Calculated properties

BeZnSi$_{2}$As$_{4}$ (space group P222$_{1}$) by DFT (r2SCAN) => shear modulus of elasticity 55 GPa, Young modulus 134 GPa